Q: What does r2SCAN+rVV10 give for a loss peak (mostly the antisymmetric C-H stretch of CH3 bonded to Si) in the infrared difference spectrum (after less before, reacting groups only, field normal to the surface, 20 cm-1 line width) of the step SiMe3* → SiMe2* + Me* (earlier: SiMe3(NMe2) dissociates at its bond to NMe2) on bare Ir(111) (1.0 nm² cell) (remark: not checked against measurements; the product may have lower forms)?
A: The IR intensity loss per cell (equivalent single line of the same peak height) is 11 km/mol.

Task: estimate the r2SCAN+rVV10 result for a loss peak (mostly the O-H stretch of weakly hydrogen-bonded OH bonded to Si; the lower in wavenumber of 2 such) in the infrared difference spectrum (after less before, reacting groups only, field normal to the surface, 20 cm-1 line width) of the step O-H* + Mo(NtBu)2(NMe2)2 → O-Mo(NtBu)2(NMe2)* + HNMe2 on α-cristobalite SiO2(101) with 4.9 single silanols per nm² (1.6 nm² cell) (remark: not checked against measurements; the product may have lower forms).
Answer: IR intensity loss per cell (equivalent single line of the same peak height) 36 km/mol

Q: What does r2SCAN+rVV10 give for a loss peak (mostly the O-H stretch of weakly hydrogen-bonded OH bonded to two Al; the lower in wavenumber of 2 such) in the infrared difference spectrum (after less before, reacting groups only, field normal to the surface, 20 cm-1 line width) of the step O-H* + O-SiMe2(NMe2)* → (O)2SiMe2* + HNMe2 (earlier: SiMe2(NMe2)2 binds at O-H and loses NMe2 as HNMe2) on α-Al₂O₃(0001) (hydroxylated, bridging OH: 15.3 nm⁻²) (1.4 nm² cell) (remark: not checked against measurements; the product may have lower forms)?
A: The IR intensity loss per cell (equivalent single line of the same peak height) is 14 km/mol.

Q: What does r2SCAN+rVV10 give for a loss peak (mostly the scissor of NH2 bonded to Si) in the infrared difference spectrum (after less before, reacting groups only, field normal to the surface, 20 cm-1 line width) of the step N-H* + SiCl4 → N-SiCl3* + HCl on β-Si3N4(0001) with 6.0 NH2 and 6.0 NH per nm² (1.5 nm² cell) (remark: not checked against measurements; the product may have lower forms)?
A: The IR intensity loss per cell (equivalent single line of the same peak height) is 30 km/mol.

Q: What does r2SCAN+rVV10 give for a loss peak (mostly the symmetric Si-H stretch of SiH2 bonded to two Ge) in the infrared difference spectrum (after less before, reacting groups only, field normal to the surface, 20 cm-1 line width) of the step SiH2* → Si* + H2(g) (bridging the two atoms of one dimer (Ge and Ge)) on otherwise H-covered Si(001)-2×1, with its top layer of Ge (2.4 nm² cell) (remark: not checked against measurements; the product may have lower forms)?
A: The IR intensity loss per cell (equivalent single line of the same peak height) is 39 km/mol.

Q: What does r2SCAN+rVV10 give for a loss peak (mostly the O-H stretch of hydrogen-bonded OH bonded to two Hf) in the infrared difference spectrum (after less before, reacting groups only, field normal to the surface, 20 cm-1 line width) of the step O-H* + MoF6 → O-MoF5* + HF on hydroxylated monoclinic HfO2(-111), with 2.3 terminal OH and 2.3 bridging OH per nm² (1.3 nm² cell) (remark: not checked against measurements; other bonds also changed, which the equation doesn't show; the product may have lower forms)?
A: The IR intensity loss per cell (equivalent single line of the same peak height) is 75 km/mol.